First-principles data

* reaction [Pb(H₂O)₆]²⁺ + HPO₄²⁻ ⇌ [Pb(HPO₄)(H₂O)₅] + H₂O in aqueous solution, ligand, in any protonation state: phosphate: ωB97M-V/SMD//B3LYP-D4 with 12 explicit outer waters (remark: this method missed its lab check; the method's mean absolute error on like measurements is 2.5 log units) log10 of the stability constant at 25 °C 6.2, standard Gibbs free energy change for the reaction at 25 °C -35.3 kJ/mol